| Formula | Case | Method | Remark | O 1s BE (vs. E_vac of the adsorbate-free surface, one-point calibration to experiment) [eV] | O 1s BE shift from the substrate signal [eV] | Initial-state contribution to the O 1s core-level shift relative to the substrate peak [eV] | O 1s core-level shift from the substrate line (final-state part only) [eV] |
|---|---|---|---|---|---|---|---|
| α-cristobalite SiO2(101) with 4.9 Q³ silanols/nm² | surface O atom (bonded to Si, and to In of the adsorbate; 0.1 Å above the adsorbate-free surface's top heavy atom; one of 2 alike) beside reacted In(NMe2)3 (turned into C6H20InN3 (with H2 from the slab, on O)), areal coverage of 0.61 per square nanometer | r2SCAN ΔSCF on r2SCAN+rVV10 geometries | its lab check passed, but had no case like this; other products may be lower | 536.00 | -1.97 | -1.30 | -0.67 |